DFT results

Formula & Symmetry & Theory & Result \\
\hline
K2Mg3SiP4 & C222 & r²SCAN & volume 24.3 Å³ per atom \\
Ca3(AsO4)2 & C2/m & r²SCAN & field gradient Vzz (As) 4.72 ×10²¹ V/m²; field gradient's asymmetry (As) 0.12; quadrupole coupling size (As) 35.5 MHz; highest NQR line (As) 17.8 MHz \\